Crystal  Space group  Theory  Remark  Mixing energy relative to NaO₃Br and NaO₃I in the P213 structure [meV atom⁻¹]
rhombohedral ordered NaO₃I₀.₇₅Br₀.₂₅  R3, rhombohedral  r²SCAN  doubtful: it includes the strain energy of another functional's geometry  3.225